First-principles data

r²SCAN+rVV10 run on bare TiN(100) slab, Mo(CO)6 adsorbed on a full inhibitor layer of hexafluoroacetylacetone (enol) (bound by Hhfac → C5HO2F6* + ½ H2; 2.8 per nm²), 1.78 nm² of surface per supercell (remark: not checked against measurements; its electronic state is in doubt) finished: molecular adsorption energy (negative if bound) = -0.46 eV